Computed values

[PBE0-D3(BJ)] gas-phase reaction Y(iPr-amd)3 + H2O → Y(OH)(iPr-amd)2 + HiPr-amd, iPr-amd: N,N'-diisopropylacetamidinato (remark: not checked against measurements): reaction enthalpy at 298 K = 47.4 kJ/mol, ΔS_rxn at 298 K and 1 bar = 86 J/(mol K)
[ωB97M(2)//PBE0-D3(BJ)] the gas-phase reaction (CH3)2NNH2 → CH3NNH2 + CH3 (remark: not checked against measurements): reaction enthalpy at 298 K = 273.3 kJ/mol
[ωB97M(2)//PBE0-D3(BJ)] gas-phase reaction SbH2(NEtMe) → SbH3 + MeN=CHMe (remark: not checked against measurements): reaction enthalpy at 298 K = 54.4 kJ/mol
[ωB97M(2)//PBE0-D3(BJ)] the gas-phase reaction Zn(C2H5)Cl → Zn(C2H5) + Cl (remark: not checked against measurements): reaction enthalpy at 298 K = 454.0 kJ/mol
[CCSD(T)//PBE0-D3(BJ)] gas-phase reaction CH3CH(CH3)CH3 → CH3C(CH3)CH3 + H (remark: not checked against measurements): reaction enthalpy at 298 K = 405.4 kJ/mol
[r2SCAN-D4//PBE0-D3(BJ)] gas-phase reaction MoCl4(PMe3)2 + SiH4 → MoHCl3(PMe3)2 + SiH3Cl (remark: not checked against measurements): reaction enthalpy at 298 K = 16.3 kJ/mol
[PBE0-D3(BJ)//ωB97X-D3(BJ)] gas-phase ligand exchange MoO2(acac)2 + Si2H6 → MoH(O)2(acac) + CH3C(O)CHC(CH3)OSiH2SiH3, acac: acetylacetonate (remark: not checked against measurements): enthalpy of reaction at 298 K = 82.2 kJ/mol
[PBE0-D3(BJ)] gas-phase reaction SbH2(OtBu) → SbH2(OH) + Me2C=CH2 (remark: not checked against measurements): reaction enthalpy at 298 K = 65.2 kJ/mol, ΔS_rxn at 298 K and 1 bar = 172 J/(mol K)